Q: What does DFT-PBEsol give for a (0001) thin film of NiCu2Al2 (approximately 10 Å thick, indexed in the ordered unit cell, with Mn on the outermost Al sites)?
A: The DOS near EF (about ±0.2 eV) is 0.937 states/eV per atom, the spin polarization around the Fermi energy is -22.44 % and the highest spin moment of any atom is 3.522 μ_B.

Q: What does hybrid DFT (HSE06) give for Zr2TiC (P-6m2, #187) (remark: doubtful: the average over energy may be far from the value at the Fermi level itself, and can even change the other way)?
A: The DOS near EF (about ±0.4 eV) is 0.519 states/eV per atom.

Task: estimate the hybrid DFT (HSE06) result for the point defect Au_Co in Co2ZrSi2 (I4/mmm, #139) (substituted fraction x = 1/10).
Answer: DOS near EF (about ±0.4 eV) 0.320 states/eV per atom

Q: What does DFT (r2SCAN) give for the (110) face of Y2CuGa (Fm-3m, #225) (4.9 Å thick)?
A: The surface energy γ is 1.16 J m-2.

Q: What does SCAN+rVV10 give for the neutral point defect V_Pd (14-fold site) in MgTi2Pd4Zn (R-3m, #166) (relative to the pure elements, supercell of 32 atoms) (remark: doubtful: it includes the strain energy of another functional's geometry)?
A: The E_f is 1.84 eV.

Q: What does DFT-PBEsol give for HfNb2CN2 (I4mm, #107)?
A: The wavenumber of the lowest-lying optical phonon at the Brillouin zone centre (negative if imaginary) is 127.5 cm^-1.

Task: estimate the hybrid DFT (HSE06) result for the (001) surface of AgS2 (Pa-3) (15.3 Å film).
Answer: calculated band gap 0.00 eV

Q: What does MACE-MPA-0 (machine-learned potential) give for HfSn2GeO8 (Cmmm, #65) (remark: without LO-TO splitting)?
A: The highest-frequency Γ mode without LO–TO splitting is 748 cm^-1.